| compound | space group | case | functional | remark | ΔE_rel at q = 0, initial geometry q = -1 [eV] | Huang–Rhys factor in charge state 0, starting from the geometry of charge state -1 | effective phonon energy ħΩ in charge state 0, along the 0/-1 configuration coordinate [meV] | ΔE_rel at q = -1, initial geometry q = 0 [eV] | Huang–Rhys factor in charge state -1, starting from the geometry of charge state 0 | effective phonon energy ħΩ in charge state -1, along the 0/-1 configuration coordinate [meV] |
|---|---|---|---|---|---|---|---|---|---|---|
| diamond cubic Si | Fd-3m | interstitial Si, net spin 0 μB at charge 0 and 1 μB at charge -1 | DFT-HSE06 | such values missed their lab check | 0.06 | 2.7 | 22 | 0.06 | 2.6 | 22 |